DFT results

With TASK, we obtain for a Si dangling bond (backed by two C and one N) with As in place of the Si near the interface of nitrided SiO2 on 4H-SiC(11-20) (0.7 Å into the 4H-SiC from interface 2) (remark: one site in one model; shallow levels aren't counted) a most stable charge state from the VBM to the CBM of 4H-SiC of 0.00 e.